Q: What does r²SCAN give for glassy Fe58B28Cr7Mo7 (remark: a learned potential made the glass)?
A: The volumetric mass density is 7.368 g/cm^3, the average coordination number is 11.975, the average distance between bonded atoms is 2.449 Å and the energy of formation ΔE_f is 0.030 eV per atom.

Task: estimate the r²SCAN+rVV10 result for amorphous Sn38Ga31Zn23In8 oxide (remark: a learned potential made the glass).
Answer: volumetric mass density 6.043 g/cm^3, modulus of elasticity in tension 118.220 GPa, mean cationic coordination number ⟨CN⟩ 5.148, average distance between bonded atoms 2.017 Å and energy of formation ΔE_f -1.798 eV per atom